Calculated properties

The etch step (*Ge)(*GeH)2Ge(NH2) + H2O(g) → (*Ge)(*GeH)Ge(NH2)(OH) + *GeH2 (H2O breaking the Ge-Ge chain bond) on H-Ge(110) surface with each top Ge atom singly terminated (A_cell = 1.36 nm²) was studied in HSE06-D3(BJ)//r2SCAN+rVV10 with a ωB97M-V cluster correction (remark: r2SCAN+rVV10 missed its lab check on barriers), where its E_a (from the adsorbed state) equals 2.38 eV, its ΔE‡ measured from the separated reactants equals 2.04 eV and its reverse activation barrier equals 1.11 eV.
Within RPBE//r2SCAN+rVV10, the reaction O-Ni(acac)* + H2O + H2O → O-Ni(OH)* + Hacac + H2O (co-reactant's ligand exchange; following O-H* + Ni(acac)2 → O-Ni(acac)* + Hacac; the grafted Ni is bonded to one O and one OH of the surface) on SiO2(101) surface (α-cristobalite) bearing 4.9 OH/nm² as single silanols (in-plane supercell area 1.63 nm²) (remark: r2SCAN+rVV10 missed its lab check on barriers; no saddle was found) is found to have an E_a from the adsorbed state of 1.12 eV.
The reaction O-H* + SiCl4 → O-SiCl3* + HCl (first ligand exchange) on hydroxylated m-HfO2(-111) with 2.3 terminal OH, 2.3 bridging OH and 2.3 H2O per nm² (A_cell = 1.31 nm²) was studied in r2SCAN+rVV10 (remark: this method missed its lab check on barriers; a higher saddle may lie on the way; other bonds change too; the saddle covers only part of the step), where its activation energy E_a measured from the adsorbed state equals 0.79 eV, its E(TS) − E(separated reactants) equals -0.22 eV and its overall barrier E_b (biggest climb from any state to a downstream state, up to and including desorption) equals 1.59 eV.
Within r2SCAN+rVV10, the etch step F2(g) → F (on 1 Ge) + F (on 1 Si) (F2 breaking its F-F bond) on bare Si0.5Ge0.5(100), with buckled dimers (p(2×2)) (1.22 nm² cell) (remark: not checked against measurements; a spin crossing wasn't calculated; no saddle was found; one random arrangement of the alloy) is found to have an activation barrier with respect to the path's initial configuration of 0.00 eV.
The reaction C3H8(g) → CH(CH3)2* + H* (dissociative adsorption; CH(CH3)2 goes to the In adatom and H to the N rest atom) at an adatom and the nearest rest atom (bare In and bare N) on clean InN(000-1)-(2×2) with In adatoms (in-plane supercell area 1.30 nm²) was studied in rev-vdW-DF2//r2SCAN+rVV10 (remark: r2SCAN+rVV10 missed its lab check on barriers; a spin crossing wasn't calculated), where its E_a from the adsorbed state equals 0.45 eV, its apparent barrier referenced to separated reactants equals 0.13 eV, its barrier for the reverse reaction equals 2.18 eV and its maximum uphill energy along the reaction pathway, from any state to any later one equals 0.45 eV.
Within RPBE//r2SCAN+rVV10, the reaction Si-H* + Ir(acac)3 → Si-Ir(acac)2* + Hacac (ligand exchange on a hydrogen-ended surface) on Si(100)-(2×1), with one H on each dimer atom (1.18 nm² cell) (remark: not checked against measurements; crowded by its periodic images) is found to have an activation energy (largest minimum-to-saddle rise) of 2.53 eV and a reverse barrier (largest rise from a minimum to a saddle) of 1.00 eV.
Within ωB97M-V//r2SCAN+rVV10, the reaction MeOH → OMe* + H* (dissociative adsorption) on bare GaAs(110) (1.35 nm² cell) (remark: r2SCAN+rVV10 missed its lab check on barriers) is found to have an E_a from the adsorbed state of 1.71 eV, an apparent barrier referenced to separated reactants of 0.69 eV and a barrier for the reverse reaction of 0.75 eV.
The etch step XeF2(g) → F (on 1 Mo) + XeF (near the surface, with no covalent bond to it) (XeF2 breaking its Xe-F bond) on clean β-Mo2N(001) surface (1.44 nm² slab cell) was studied in r2SCAN+rVV10 (remark: not checked against measurements; no saddle was found; r2SCAN+rVV10's magnetism here may be an artefact; the surface is metastable, as it has a lower form), where its reaction barrier with respect to the path's starting point equals 0.00 eV.
The reaction Ga(C2H5)2* → GaC2H5* + H* + C2H4(g) (β-hydride elimination; the group's β H atom goes to a surface Ga atom that is three or more bonds from its site) at two bonded surface atoms (Ga-H and Sb-Ga(C2H5)2) on GaSb (110) surface, otherwise clean (in-plane supercell area 1.58 nm²) was studied in r2SCAN+rVV10 (remark: not checked against measurements), where its activation barrier equals 1.35 eV, its E_a,rev (from adsorbed products) equals 0.49 eV and its max(E_j − E_i) over all states i and later states j of the reaction path, including the desorbed state equals 1.49 eV.
The etch step (*N)2(*NH)Si(NH2) + HBr(g) → (*N)2(*NH)SiBr + NH3(g) (HBr replacing NH2) on β-Si3N4(0001) with 6.0 NH2 and 6.0 NH per nm² (1.50 nm² cell) was studied in ωB97M-V//r2SCAN+rVV10 (remark: r2SCAN+rVV10 missed its lab check on barriers; a higher saddle may lie on the way; the saddle covers only a later part of the step), where its E_a from the adsorbed state equals 1.87 eV.
The ligand transfer F* + HI → I* + HF, which hands I to a top Ga atom (originally bonded to 5 F) on GaF3(01-12) at its fivefold site (2.01 nm² cell) was studied in ωB97M-V//r2SCAN+rVV10 (remark: r2SCAN+rVV10 missed its lab check on barriers; a barrierless path may exist; a lower path may exist; the saddle may be that of another motion), where its E_a from the adsorbed state equals 0.75 eV, its energy of the TS referenced to the separated reactants equals -0.14 eV and its reverse activation barrier relative to the adsorbed products equals 0.05 eV.
Within r2SCAN+rVV10, the reaction NH3 → NH2* + H* (dissociative adsorption) on clean (110) surface of InP (in-plane supercell area 1.47 nm²) (remark: this method missed its lab check on barriers) is found to have an E_a from the adsorbed state of 2.01 eV, an apparent barrier referenced to separated reactants of 0.74 eV and a barrier for the reverse reaction of 0.24 eV.
The reaction N-H* + TiCl4 → N-TiCl3* + HCl (first ligand exchange) on GaN (10-10) facet with one Ga–NH2 bond per top Ga and one N–H bond per top N (A_cell = 0.99 nm²) was studied in r2SCAN+rVV10 (remark: this method missed its lab check on barriers; a higher saddle may lie on the way), where its activation energy E_a measured from the adsorbed state equals 0.96 eV, its E(TS) − E(separated reactants) equals -0.95 eV, its reverse barrier from an intermediate equals 0.70 eV and its overall barrier E_b (biggest climb from any state to a downstream state, up to and including desorption) equals 1.23 eV.
The ligand transfer F* + Ga(CH3)3 → CH3* + GaF(CH3)2, which hands CH3 to a top Hf atom (originally bonded to 6 F) on amorphous HfF4 (1.39 nm² cell) was studied in r2SCAN+rVV10 (remark: this method missed its lab check on barriers; a higher saddle may lie on the way; one site of one small amorphous model), where its E_a from the adsorbed state equals 0.06 eV, its energy of the TS referenced to the separated reactants equals -0.92 eV and its reverse activation barrier relative to the adsorbed products equals 0.04 eV.
Within r2SCAN+rVV10, the etch step *Zn + *OH + HI(g) → *Zn-I + H2O(g) (HI turning OH into H2O) on hydroxylated wurtzite ZnO(0001), with 5.6 bridging OH per nm² (1.08 nm² cell) (remark: not checked against measurements; no saddle was found; the polar slab has an unscreened field) is found to have an activation barrier with respect to the path's initial configuration of 0.00 eV.
Within rev-vdW-DF2//r2SCAN+rVV10, the reaction O-H* + SiH(NMe2)3 → O-SiH(NMe2)2* + HNMe2 (first ligand exchange) on hydroxylated m-ZrO2(-111) (2.3 terminal OH, 2.3 bridging OH and 2.3 H2O per nm²) (in-plane supercell area 1.33 nm²) (remark: r2SCAN+rVV10 missed its lab check on barriers) is found to have an E_a from the adsorbed state of 0.49 eV, an apparent barrier referenced to separated reactants of -0.22 eV, an E_a,rev (from adsorbed products) of 1.15 eV and a max(E_j − E_i) over all states i and later states j of the reaction path, including the desorbed state of 0.49 eV.